Simulation summary

When the (101) surface of Ni3Si (I-4) (no spin) is calculated with r2SCAN meta-GGA, the surface energy per unit area is 2.15 J/m².

We ran r2SCAN+rVV10 on the (20-21) surface of WC-type HfS (P-6m2) and found that its surface energy per unit area is 2.14 J/m².